[PET-OMAD-S+D3(BJ) (machine-learned potential)] Sr3Ca3As4N2 in P-62m: atomic volume = 22.5 Å3/atom
[DFT (PBEsol)] Ti2SiWC4 in P3m1: atomic volume = 12.2 Å3/atom